Simulation summary

W3MoSe4S4 (space group No. 156) was studied in r²SCAN+rVV10, where its conduction-band effective mass equals 0.64 m₀.